A neutral Ga-on-Cu antisite (GaCu) (site 1 of 2) in Cu6 Ga6 Zr1 (space group C2/m) (26-site supercell) was studied in DFT (r2SCAN), where its mean radial displacement of the defect's first coordination shell (positive outward) equals 0.055 angstrom and its largest displacement magnitude among host-lattice atoms equals 0.163 angstrom. A neutral N monovacancy (VN) (site 2 of 6) in Al3 Ga2 N6 Sc1 (space group P3m1) (36-site supercell) was studied in DFT (r2SCAN), where its mean radial displacement of the defect's first coordination shell (positive outward) equals -0.073 angstrom and its largest displacement magnitude among host-lattice atoms equals 0.092 angstrom. A neutral O vacancy in Cd2OTe (space group I-42d) (32-atom cell) was studied in DFT (r2SCAN), where its mean radial displacement of the defect's first coordination shell (positive outward) equals -0.196 angstrom and its largest displacement magnitude among host-lattice atoms equals 0.205 angstrom. A neutral Co monovacancy (VCo) (site 1 of 4) in Co8 Nb1 Ta2 W1 (space group P3m1) (36-site supercell) was studied in DFT (r2SCAN), where its mean radial displacement of the defect's first coordination shell (positive outward) equals -0.091 angstrom and its largest displacement magnitude among host-lattice atoms equals 0.109 angstrom. A neutral Li monovacancy (VLi) in Li1 O6 Sc1 Ti2 (space group Pmc2_1) (40-site supercell) was studied in hybrid DFT (HSE06), where its mean radial displacement of the defect's first coordination shell (positive outward) equals 0.084 angstrom and its largest displacement magnitude among host-lattice atoms equals 0.214 angstrom. A neutral Ir vacancy in ZrIrIn5 (space group P4/mmm) (28-atom cell) was studied in DFT (r2SCAN), where its mean radial displacement of the defect's first coordination shell (positive outward) equals -0.085 angstrom and its largest displacement magnitude among host-lattice atoms equals 0.085 angstrom. A neutral Al-on-As antisite (AlAs) (site 2 of 6) in Al6 As6 Ga1 Sb1 (space group Cm) (42-site supercell) was studied in DFT (r2SCAN), where its mean radial displacement of the defect's first coordination shell (positive outward) equals 0.093 angstrom and its largest displacement magnitude among host-lattice atoms equals 0.154 angstrom. A neutral Pd-on-Zr antisite in ZrPdSi (space group Pnma) (24-atom cell) was studied in DFT (r2SCAN), where its mean radial displacement of the defect's first coordination shell (positive outward) equals -0.024 angstrom and its largest displacement magnitude among host-lattice atoms equals 0.092 angstrom. Within DFT (r2SCAN), a neutral Al monovacancy (VAl) in Al1 Au2 Pd3 (space group C2/m) (36-site supercell) is found to have a mean radial displacement of the defect's first coordination shell (positive outward) of -0.013 angstrom and a largest displacement magnitude among host-lattice atoms of 0.103 angstrom. Within DFT (r2SCAN), a neutral Ni-on-Fe antisite (NiFe) in Fe1 Ni1 Pd1 (space group I4mm) (27-site supercell) is found to have a mean radial displacement of the defect's first coordination shell (positive outward) of -0.017 angstrom and a largest displacement magnitude among host-lattice atoms of 0.070 angstrom. A neutral vanadium monovacancy (v(V)) (site 2 of 2) in C5 Ta2 V2 W1 (space group R3m) (40-site supercell) was studied in DFT (r2SCAN), where its mean radial displacement of the defect's first coordination shell (positive outward) equals 0.050 angstrom and its largest displacement magnitude among host-lattice atoms equals 0.120 angstrom. A neutral K monovacancy (VK) in Au1 K3 Se2 (space group R-3c) (24-site supercell) was studied in DFT (r2SCAN), where its mean radial displacement of the defect's first coordination shell (positive outward) equals 0.160 angstrom and its largest displacement magnitude among host-lattice atoms equals 0.244 angstrom. Within DFT (r2SCAN), a neutral Ag-on-Cu antisite in AgCuIn4 (space group Cccm) (36-atom cell) is found to have a mean radial displacement of the defect's first coordination shell (positive outward) of 0.065 angstrom and a largest displacement magnitude among host-lattice atoms of 0.076 angstrom. Within DFT (r2SCAN), a neutral N monovacancy (VN) (site 1 of 3) in Al3 In2 N8 Sc3 (space group P2/m) (32-site supercell) is found to have a mean radial displacement of the defect's first coordination shell (positive outward) of 0.065 angstrom and a largest displacement magnitude among host-lattice atoms of 0.114 angstrom. A neutral Pt-on-In antisite (PtIn) (3-fold site) in Ba1 In5 Pt1 (space group P4/mmm) (28-site supercell) was studied in DFT (r2SCAN), where its mean radial displacement of the defect's first coordination shell (positive outward) equals -0.111 angstrom and its largest displacement magnitude among host-lattice atoms equals 0.667 angstrom. A neutral In monovacancy (VIn) in Bi1 In2 Ni6 Sb1 (space group P-6m2) (30-site supercell) was studied in DFT (r2SCAN), where its mean radial displacement of the defect's first coordination shell (positive outward) equals 0.080 angstrom and its largest displacement magnitude among host-lattice atoms equals 0.312 angstrom. Within DFT (r2SCAN), a neutral Ga monovacancy (VGa) (site 3 of 3) in Au3 Ga4 Pd1 Y2 (space group P-4m2) (30-site supercell) is found to have a mean radial displacement of the defect's first coordination shell (positive outward) of -0.300 angstrom and a largest displacement magnitude among host-lattice atoms of 0.868 angstrom. Within DFT (r2SCAN), a neutral Cl monovacancy (VCl) in Ag1 Bi1 Cl6 Fr2 (space group Fm-3m) (30-site supercell) is found to have a mean radial displacement of the defect's first coordination shell (positive outward) of -0.083 angstrom and a largest displacement magnitude among host-lattice atoms of 0.346 angstrom. A neutral Mg-on-Y antisite (MgY) in Mg1 O1 Sc2 Y1 (space group P4/mmm) (30-site supercell) was studied in DFT (r2SCAN), where its mean radial displacement of the defect's first coordination shell (positive outward) equals -0.015 angstrom and its largest displacement magnitude among host-lattice atoms equals 0.037 angstrom. A neutral Al-on-As antisite (AlAs) (site 5 of 6) in Al1 As3 Ga2 (space group P3m1) (36-site supercell) was studied in DFT (r2SCAN), where its mean radial displacement of the defect's first coordination shell (positive outward) equals 0.013 angstrom and its largest displacement magnitude among host-lattice atoms equals 0.061 angstrom. Within DFT (r2SCAN), a neutral Pd-on-Co antisite in Co3PdNi3 (space group R3) (28-atom cell) is found to have a mean radial displacement of the defect's first coordination shell (positive outward) of 0.047 angstrom and a largest displacement magnitude among host-lattice atoms of 0.079 angstrom. Within DFT (r2SCAN), a neutral Mg monovacancy (v(Mg)) in Hf1 Mg1 O6 V2 (space group R3) (40-site supercell) is found to have a mean radial displacement of the defect's first coordination shell (positive outward) of 0.151 angstrom and a largest displacement magnitude among host-lattice atoms of 0.233 angstrom. A neutral S monovacancy (VS) (next to 3 Cd and 1 Zn) in Cd4 S3 Te3 Zn2 (space group P1) (24-site supercell) was studied in DFT (r2SCAN), where its mean radial displacement of the defect's first coordination shell (positive outward) equals 0.023 angstrom and its largest displacement magnitude among host-lattice atoms equals 0.883 angstrom. Within DFT (r2SCAN), a neutral Zr monovacancy (VZr) in Nb4 Ta3 Zr1 (space group P4/mmm) (32-site supercell) is found to have a mean radial displacement of the defect's first coordination shell (positive outward) of -0.243 angstrom and a largest displacement magnitude among host-lattice atoms of 0.243 angstrom.